First-principles data

wurtzite ZnO, Pb substitutional on Zn, charge +1, spin 1/2, about C3v symmetry, nucleus: Pb with 4 O at 2.17 to 2.19 Å, part of the defect and with the most spin by hybrid DFT (HSE06) (remark: the isotropic part lacks core polarization) → Fermi-contact hyperfine coupling of ²⁰⁷Pb 26655 MHz, b for ²⁰⁷Pb (A∥ = a + 2b) 2.73 MHz